First-principles data

DFT (PBEsol) predicts that the AlCo<sub>2</sub>Ta (110) surface (P4/mmm, tetragonal) (7.9 Å thick film) has a mean nearest-neighbor separation of 2.487 Å, a film thickness (nucleus to nucleus) of 6.181 Å and a shortest interatomic distance of 2.438 Å.

r2SCAN meta-GGA gives the layered NbLiO<sub>2</sub> (11-20) surface (4.3 Å thick film) a mean nearest-neighbor separation of 1.934 Å, a film thickness (nucleus to nucleus) of 2.911 Å and a shortest interatomic distance of 1.904 Å.

DFT (PBEsol) predicts that the Pd<sub>4</sub>LaSrAs<sub>4</sub> (010) surface (C2/m, monoclinic) (6.5 Å thick film) has a mean nearest-neighbor separation of 2.602 Å, a film thickness (nucleus to nucleus) of 4.688 Å and a shortest interatomic distance of 2.428 Å.

r2SCAN meta-GGA gives the LaNaTe<sub>2</sub> (10-10) surface (R-3m, rhombohedral) (6.6 Å thick film) a mean nearest-neighbor separation of 3.058 Å, a film thickness (nucleus to nucleus) of 6.301 Å and a shortest interatomic distance of 2.995 Å.

DFT (PBEsol) predicts that the (100) surface of Na2LiTe3 (Cmcm) (7.0 Å film) has a mean nearest-neighbor separation of 2.971 Å, a film thickness (nucleus to nucleus) of 4.289 Å and a shortest interatomic distance of 2.941 Å.

DFT (PBE) gives the Al<sub>4</sub>Ni (10-11) surface (R-3m, rhombohedral) (7.3 Å thick film) a mean nearest-neighbor separation of 2.508 Å, a film thickness (nucleus to nucleus) of 6.492 Å and a shortest interatomic distance of 2.391 Å.

DFT (PBE) gives the Ni<sub>2</sub>SrAs<sub>2</sub> (100) surface (I4/mmm, tetragonal) (6.2 Å thick film) a mean nearest-neighbor separation of 2.489 Å, a film thickness (nucleus to nucleus) of 4.470 Å and a shortest interatomic distance of 2.249 Å.

DFT (PBEsol) gives the AlMoB MAB phase (001) surface (Cmcm, orthorhombic) (4.6 Å thick film) a mean nearest-neighbor separation of 2.133 Å, a film thickness (nucleus to nucleus) of 3.291 Å and a shortest interatomic distance of 1.744 Å.

DFT (PBE) gives the ordered Hf<sub>0.25</sub>Zr<sub>0.25</sub>Ti<sub>0.5</sub>N (11-20) surface (R-3m, rhombohedral) (7.8 Å thick film) a mean nearest-neighbor separation of 2.072 Å, a film thickness (nucleus to nucleus) of 6.223 Å and a shortest interatomic distance of 1.985 Å.

DFT (PBE) gives the ZnMg<sub>2</sub>O<sub>3</sub> (010) surface (C2/m, monoclinic) (9.1 Å thick film) a mean nearest-neighbor separation of 2.055 Å, a film thickness (nucleus to nucleus) of 7.437 Å and a shortest interatomic distance of 2.006 Å.

PBE+D3(BJ) predicts that a two-dimensional crystal of hexagonal GaTe (1 ML) has a mean nearest-neighbor separation of 2.565 Å, a thickness d from the bottommost to the topmost atom of 5.021 Å and a cell parameter a of 4.073 Å.

DFT (PBE) predicts that the cubic Ag<sub>2</sub>O (111) surface (Pn-3m, cubic) (8.3 Å thick film) has a mean nearest-neighbor separation of 2.084 Å, a film thickness (nucleus to nucleus) of 6.865 Å and a shortest interatomic distance of 2.053 Å.

DFT (PBEsol) gives the fcc Sn (111) surface (16.4 Å thick film) a mean nearest-neighbor separation of 3.274 Å, a film thickness (nucleus to nucleus) of 13.51 Å and a shortest interatomic distance of 3.240 Å.

PBE+D3(BJ) predicts that a sheet of W2SSe3 (P2/m) (1 layer) has a mean nearest-neighbor separation of 2.473 Å, a thickness d from the bottommost to the topmost atom of 3.422 Å, a cell parameter a of 3.251 Å and a b lattice parameter of 5.627 Å.

r2SCAN+D3(BJ) gives a two-dimensional crystal of GaIn<sub>5</sub>Se<sub>6</sub> (Cm, monoclinic) (1 ML) a mean nearest-neighbor separation of 2.593 Å, a thickness d from the bottommost to the topmost atom of 5.416 Å, a cell parameter a of 3.967 Å and a b lattice parameter of 20.64 Å.

DFT (PBEsol) predicts that the TiSiC<sub>2</sub> (11-20) surface (P6<sub>3</sub>mc, hexagonal) (6.4 Å thick film) has a mean nearest-neighbor separation of 1.871 Å, a film thickness (nucleus to nucleus) of 5.059 Å and a shortest interatomic distance of 1.804 Å.